[PBEsol ΔSCF on r2SCAN+rVV10 geometries] hydroxylated (-111) surface of monoclinic HfO2 with 2.3 terminal and 2.3 bridging OH groups per nm², C atom (in C4H12GaN2; bonded to 3 H and N; one of 4 alike) of the adsorbed product of the step O-H* + Ga(NMe2)3 → O-Ga(NMe2)2* + HNMe2, 0.76 nm⁻² coverage (remark: not checked against measurements; the product may have lower forms): core-level C 1s binding-energy shift (relative to C bonded to 3 H and N in gaseous Ga(NMe2)3) = -0.59 eV